A (0001) slab of Nb4W3 (approximately 13 Å thick, {111} in cubic notation, with vanadium replacing the outermost tungsten) was studied in DFT-PBEsol, where its mean distance to the nearest neighbour equals 2.653 Å, its height between the outermost atoms equals 11.30 Å and its distance from a replaced site to the nearest atom of the rest of the film equals 2.440 Å.
Within DSH, a neutral P vacancy (site 4 of 6) in InAl2P3 in P3m1 (48-atom cell) is found to have a calculated widest gap near the Fermi level of 0.331 eV and a calculated gap between filled and empty levels of 0.000 eV.